{"compound": "Pnna GeAsSe(001)/Pnma strontium carbonate (101) interface", "method": "r²SCAN+rVV10", "work of separation [J/m²]": 0.24, "shortest distance across [Å]": 3.03, "interface dipole [eV]": 0.20}